First-principles data

Ba1 Ga1 Mg1 [P4/nmm, No. 129], indium substitutional on magnesium (InMg), 1 in 8 / r2SCAN / N(E) within ~0.4 eV of EF: 0.615 states/eV per atom
Br1 Ca1 I2 K1(010) surface [P21/m, No. 11], 9.2 Å film / r2SCAN / VBM depth below vacuum: 6.4 eV
RbBr2Cl [Cm], (010) surface, 12.8 Å film / HSE06 / VBM depth below vacuum: 7.3 eV
Cd8SeTe7 [R3m], neutral Te vacancy (site 7 of 7), 48-atom cell, from the pure elements / PBEsol / energy of formation: 2.5 eV
PtPdAuGa [P4mm] / HSE12s / N(E) within ~0.4 eV of EF: 0.208 states/eV per atom
Cu1 Ga1 Se3 Zn1(010) surface [Cm, No. 8], 7.9 Å film / PBEsol / surface energy σ: 0.4 J m⁻²
Ni3Cu2Ga [Cmmm], (100) surface, 11.0 Å film / MACE-MPA-0 (machine-learned potential) / surface energy σ: 1.7 J m⁻²
aluminum niobate [P2/c, No. 13] / r2SCAN / electron band mass: 1.45 mₑ